Calculations on AlB2-type scandium diboride with DFT-PBEsol yield a ρ of 3.750 g/cm3, an average nearest-neighbour interatomic distance of 2.039 Å, a lattice parameter a of 3.126 Å, a lattice parameter c of 3.484 Å and an avg. NN distance at the Sc site (12 neighbors) of 2.508 Å. In experiments on ScB2 (P6/mmm), the density is 3.67 g/cm³ (hexagonal, theoretical density) and a = 3.146, c = 3.518 Å (hexagonal).